Computed values

calcium indium oxide (Ca9In3O2) (P-3m1), (10-11) facet by r²SCAN → surface energy 0.71 J/m2
titanium tantalum oxide (TiTaO4) (Pmn21), (010) facet by r²SCAN → surface energy 1.18 J/m2
Hf-Ta-Co compound HfTaCo (P4/mbm), (110) facet, NSP calculation by r²SCAN → surface energy 2.47 J/m2
M-YTaO4 (C2/c), (010) surface by r²SCAN → surface energy 0.80 J/m2
Ge3Mn2O8 (31-1) (C2/m) by r2SCAN+U → surface energy 0.93 J/m2
niobium technetium nickel boride (Nb5TcNi2B6) (Amm2), (100) facet, NSP calculation by r²SCAN → surface energy 3.11 J/m2
BSc2SeSi (11-23) (P63/mmc) by r²SCAN → surface energy 1.34 J/m2
F2OS (10-2) (P21/c) by r2SCAN+rVV10 → surface energy 0.13 J/m2
CoGa (P-31m), (10-10) surface by r²SCAN → surface energy 1.49 J/m2
Pd5Ag3Au4 (Pmm2), (010) surface by r²SCAN → surface energy 1.38 J/m2
BrGe2ISi2 (11-20) (P3m1) by r2SCAN+rVV10 → surface energy 0.84 J/m2
Ag3CdIn4 (I4/mmm), (101) surface by r2SCAN+rVV10 → surface energy 0.59 J/m2